Computed values

1. Sc4TiAl3 in No. 123, neutral Sc vacancy, 32-atom cell: PBEsol average outward displacement of the defect's nearest neighbors -0.204 Å, maximum host-atom displacement 0.349 Å
2. A15 Fe, neutral single vacancy (14-fold site), 32-atom cell: r²SCAN average outward displacement of the defect's nearest neighbors -0.004 Å, maximum host-atom displacement 0.181 Å
3. TaW2Mo4 in No. 107, neutral antisite W on the Ta sublattice, 35-atom cell: r²SCAN average outward displacement of the defect's nearest neighbors -0.020 Å, maximum host-atom displacement 0.021 Å
4. BaLaPt8B2 in No. 191, neutral antisite B on the Pt sublattice (6-fold site), 36-atom cell: r²SCAN average outward displacement of the defect's nearest neighbors -0.051 Å, maximum host-atom displacement 0.102 Å
5. CaAu10Ag2 in No. 2, neutral antisite Au on the Ag sublattice, 26-atom cell: r²SCAN average outward displacement of the defect's nearest neighbors 0.012 Å, maximum host-atom displacement 0.029 Å
6. Sc4PtZn2Ga in No. 166, neutral antisite Sc on the Zn sublattice, 32-atom cell: r²SCAN average outward displacement of the defect's nearest neighbors 0.117 Å, maximum host-atom displacement 0.211 Å
7. Y8GeAs4S3 in No. 166, neutral S vacancy, 32-atom cell: r²SCAN average outward displacement of the defect's nearest neighbors 0.028 Å, maximum host-atom displacement 0.035 Å
8. Ru2Ni3CuAl6 in No. 99, neutral antisite Ni on the Cu sublattice, 48-atom cell: r²SCAN average outward displacement of the defect's nearest neighbors -0.018 Å, maximum host-atom displacement 0.034 Å